Simulation summary

1. Ca10Pt7Si3 (P63/mcm): DFT (r2SCAN) Ca 3d partial density of states at the Fermi level per eV per Ca atom 0.12, Pt 5d partial density of states at the Fermi level per eV per Pt atom 0.080, Si 3p partial density of states at the Fermi level per eV per Si atom 0.28
2. La2Se4SrY (P2/m): r2SCAN+rVV10 (remark: metallic, and in good metals electrons carry most of the heat) B/G ratio 1.83, longitudinal sound velocity vL 4.54 km s⁻¹, shear sound velocity 2.55 km s⁻¹, mean sound speed 2.84 km s⁻¹, θD 281 K, κL,min 0.59 W/(m K)
3. FeRh3Ti8 (P4/mmm): DFT (r2SCAN) absorption cross section per unit volume of a small sphere in water from 400 to 700 nm 12 μm²/μm³, absorption cross section per unit volume of a small sphere in water from 700 to 1350 nm 3.9 μm²/μm³
4. Co5Ge3La (Cmcm): DFT (r2SCAN) mean Bader charge on lanthanum atoms 1.59 e, mean Bader charge on cobalt atoms -0.09 e, mean Bader charge on germanium atoms -0.38 e
5. AcLaNa2Te4 (P2/m): r2SCAN+rVV10 CBM effective mass 0.54 m_e
6. Ca2Ni5Zn5 (Pmmm): DFT (r2SCAN) interband ε2 at 3 eV 11, interband ε2 at 5 eV 4.5
7. H2NaRbS2 (I4/m): r2SCAN shifted to the HSE06 gap RI at 589 nm (polarization ⊥ c) 1.81, refractive index along the c axis at 589 nm 1.76
8. HfN6U3Zr2 (C2/m): DFT (r2SCAN) DOS at the Fermi level (SOC included) 0.41 per eV per atom
9. TiTaP (Pnma): DFT (r2SCAN) absorption cross section per unit volume of a small sphere in water from 400 to 700 nm 13 μm²/μm³, absorption cross section per unit volume of a small sphere in water from 700 to 1350 nm 4.4 μm²/μm³
10. BaBiCuSe3 (P21/m): r2SCAN+rVV10 number of electrons in occupied 5p states per Ba atom 6.0, band center ε_5p − E_VBM of occupied Ba states -13.45 eV, number of electrons in occupied 6s states per Bi atom 2.0, band center ε_6s − E_VBM of occupied Bi states -10.87 eV, number of electrons in occupied 6p states per Bi atom 2.2, number of electrons in occupied 3d states per Cu atom 9.8
11. Y2Zn (Pnma): DFT (r2SCAN) optical dielectric constant (real part, 633 nm) -4.4, ε″(633 nm) 18
12. CuMnTeO6 (Pc): r2SCAN+U EFG tensor eigenvalue Vzz for Cu 24.7 ×10²¹ V/m², electric field gradient asymmetry η at the copper nucleus 0.39, absolute value of the nuclear quadrupole coupling constant of copper 131 MHz, highest NQR transition frequency for Cu 67.3 MHz, EFG tensor eigenvalue Vzz for Mn -1.81 ×10²¹ V/m², electric field gradient asymmetry η at the manganese nucleus 0.28
13. Al3Rh (P63/mmc): DFT (r2SCAN) C11 260 GPa, C12 153 GPa, C13 46.8 GPa, C33 322 GPa, C44 58.6 GPa
14. AlCu2SSe2 (Cc): DFT (r2SCAN) number of electrons in occupied 3d states per Cu atom 9.6, EF-referenced center of mass of the occupied Cu 3d partial DOS -2.11 eV, number of electrons in occupied 3p states per Al atom 1.7, number of electrons in occupied 4p states per Se atom 4.7, EF-referenced center of mass of the occupied Se 4p partial DOS -3.36 eV, number of electrons in occupied 3p states per S atom 4.9
15. K3La2CeTe6 (C2/m): r2SCAN+rVV10 closest Ce–Te contact distance 3.21 Å, closest La–Te contact distance 3.24 Å, closest K–Te contact distance 3.51 Å
16. FeGe2Zr2 (P4/mbm): DFT (r2SCAN) optical dielectric constant (real part, 633 nm) 3.9, ε″(633 nm) 17
17. Cu2GePSr (I4mm): DFT (r2SCAN) closest Cu–P contact distance 2.43 Å, closest Cu–Ge contact distance 2.46 Å, closest Sr–P contact distance 3.18 Å
18. FeF3 (C2/m): r2SCAN+U+rVV10 average volume of iron atoms by Bader partitioning 7.4 Å3, average volume of fluorine atoms by Bader partitioning 15.0 Å3
19. PbTe (P63/mmc): r2SCAN+rVV10 mean Bader charge on lead atoms 0.75 e, mean Bader charge on tellurium atoms -0.75 e
20. CaF8LaNa2 (Pmmm): DFT (r2SCAN) plasma frequency 1.57 eV, √⟨v_F²⟩ 1.94 ×10⁵ m/s, ρλ 43.3 ×10⁻¹⁶ Ω m², ħω_p,min 0.13 eV, largest principal plasma frequency 2.70 eV, product of bulk resistivity and mean free path (ρ0λ) along the optimal axis 14.7 ×10⁻¹⁶ Ω m²
21. BrCl3Cs2Yb (I4mm): r2SCAN+rVV10 average volume per atom 36 A^3/atom
22. Ba2F5 (Ibam): hybrid DFT (HSE06) maximum absolute site-projected moment within F spheres 0.37 μ_B
23. CaHfPt2Sc (I-4m2): DFT (r2SCAN) DOS at the Fermi level (SOC included) 0.75 per eV per atom, cohesive energy including spin-orbit coupling 5.49 eV/atom
24. Cl4I3Nb3S (P3m1): r2SCAN+rVV10 electron mass m* in the basal (ab) plane 3.6 m_e, electron m* (∥ c) 1.7 m_e
25. InRh5Sc6 (Immm): DFT (r2SCAN) average volume per atom 17 A^3/atom
26. RaTcH9 (P63/mmc): DFT (r2SCAN) electron mass m* in the basal (ab) plane 2.2 m_e, electron m* (∥ c) 0.67 m_e
27. YbOSe (P4/nmm): DFT (r2SCAN) DOS at the Fermi level (SOC included) 1.34 per eV per atom
28. Co4IrTi (F-43m): DFT (r2SCAN) interband ε2 at 0.5 eV 135, interband ε2 at 0.75 eV 88, interband ε2 at 1 eV 70, interband ε2 at 1.25 eV 39, interband ε2 at 1.5 eV 45, interband ε2 at 2 eV 27
29. Na3PuSe6V2 (C2/m): DFT (r2SCAN) electron effective mass mn* (density of states) 7.7 m_e, effective conduction band density of states (300 K) 5.3e+20 cm^-3, energy difference from the first conduction band to the next with the same spin 0.01 eV, opposite-spin CB edge relative to the overall CB minimum 1.59 eV, hole mass 3.8 m_e, valence band DOS mass 4.4 m_e
30. Au4Mg2YZr (P4/mmm): DFT (r2SCAN) unscreened intraband plasma energy 5.55 eV, minimum unscreened ħω_p over polarizations 5.50 eV, position of the lowest plasmon resonance 11.79 eV, −ε1/ε2 at 633 nm 0.50, fraction of incident sunlight absorbed by an opaque specimen 37 %, T_lum (film thickness 10 nm) 43 %
31. C3Ti4 (R-3m): DFT (r2SCAN) E_f -0.9 eV/atom
32. Au15Ba2Sn2 (R-3m): DFT (r2SCAN) DOS at the Fermi level (SOC included) 0.33 per eV per atom